Simulation summary

At the RPBE//r2SCAN+rVV10 level, the reaction O-WCl4* + N2H4 → O-WCl3(NHNH2)* + HCl (co-reactant's ligand exchange; following O-H* + WCl5 → O-WCl4* + HCl; the grafted W is bonded to one O and one OH of the surface) on α-cristobalite SiO2(101) with 4.9 single silanols per nm² (1.63 nm² cell) (remark: not checked against measurements; other bonds change too) shows a reaction energy ΔE, separated reactants → separated products of -0.09 eV, a reaction energy ΔE, separated reactants → adsorbed products (before desorption) of -0.03 eV and an E_des of the gaseous product of -0.05 eV.